{"compound": "SbCl5", "space_group": "P21/c", "system": "at 1 GPa", "method": "HSE06+D3(BJ)", "mean electron mass [m_e]": 0.99}
{"compound": "monoclinic SnGeTe3", "space_group": "P21/c, no. 14", "method": "r²SCAN+rVV10", "mean electron mass [m_e]": 0.31}
{"compound": "C10H8As3O6Ta", "space_group": "C2", "method": "rev-vdW-DF2", "mean electron mass [m_e]": 1.08}
{"compound": "rhombohedral HfZnO3", "space_group": "R3c, no. 161", "method": "PBEsol", "mean electron mass [m_e]": 0.39}
{"compound": "tetragonal Bi3Sr4Li4Sb", "space_group": "I4mm, no. 107", "system": "uniaxial strain ε = +1.5% along [100]", "method": "PBEsol", "remark": "doubtful", "mean electron mass [m_e]": 0.15}
{"compound": "orthorhombic GeH3Cl", "space_group": "Cmc21, no. 36", "system": "external pressure of 2 GPa", "method": "rVV10", "mean electron mass [m_e]": 0.46}
{"compound": "MgSnSSe", "system": "sheet, +0.75% equibiaxial in-plane strain", "method": "WC", "mean electron mass [m_e]": 0.21}
{"compound": "triclinic C3H6N8", "space_group": "P-1, no. 2", "system": "external pressure of 1.5 GPa", "method": "rVV10", "mean electron mass [m_e]": 4.21}
{"compound": "Mg3Cd4Se7", "space_group": "R3m", "method": "HLE16", "mean electron mass [m_e]": 0.27}
{"compound": "rhombohedral CuK4RbSb2", "space_group": "R-3m, no. 166", "method": "r2SCAN", "mean electron mass [m_e]": 0.22}
{"compound": "C4H5N3O5", "space_group": "P-1", "system": "-1.2% biaxial strain in the (001) plane", "method": "rVV10", "remark": "doubtful", "mean electron mass [m_e]": 5.02}
{"compound": "tetragonal Fr2AsOF5", "space_group": "I4mm, no. 107", "system": "uniaxial strain ε = -0.8% along [110]", "method": "HSE06", "mean electron mass [m_e]": 0.56}